Simulation summary

Calculations on the reaction acetone → C3H6O* (in which the surface's O-Si bond parts) on a-SiO₂ with an OH site density of 4.1 sites/nm² (1.45 nm² cell) with r²SCAN+rVV10 (remark: one patch of a glass that a learned potential made; the slab has a lower form) yield a bond distance of the new C-O bond in the final state of 1.42 Å and a bond distance of the new O-Si bond in the final state of 1.63 Å.